| crystal | case | functional | remark | lowest unoccupied energy level of the slab relative to vacuum after the reaction step and removal of any gaseous product [eV] |
|---|---|---|---|---|
| dimerized Si(100)-(2×1) with one terminal Si-F bond per dimer atom | etch step (*Si)2(*SiF)Si• + HCl(g) → (*Si)2(*SiF)SiCl + H(g) (the dangling bond taking Cl from HCl), 1.18 nm² cell | r2SCAN+rVV10 | its k-points omit Γ, so the gap may be too wide | -5.24 |